{"formula": "polar orthorhombic (Pca21) ZrO2 with Y on 6.25% of the cation sites and compensating vacancies on 1.56% of the O sites", "case": "(001) film at -2% biaxial strain, one quasi-random Zr30Y2O63 cell, uniform polarization reversal with the polar and spacer layers swapping roles", "xc": "r²SCAN+rVV10", "remark": "this method missed its lab check; real films switch at far lower fields", "intrinsic coercive field from max. dE/dP along the path, forward switching [MV/cm]": 8.2, "E_c (intrinsic, max. path slope, backward) [MV/cm]": 6.1}
{"formula": "La-doped wurtzite Al0.67Sc0.33N with La on 12.5% of cation sites", "case": "stress-free, one quasi-random Al26Sc16La6N48 cell, uniform polarization reversal through the layered hexagonal structure", "xc": "r²SCAN+rVV10", "remark": "this method missed its lab check; real films switch at far lower fields", "intrinsic coercive field from max. dE/dP along the path, forward switching [MV/cm]": 20.9, "E_c (intrinsic, max. path slope, backward) [MV/cm]": 23.6}